* TiSi2O6 (C222), P2 order with 67% unlike pairs: PBE+U energy relative to the C222 order with 67% unlike pairs 3.861 meV/atom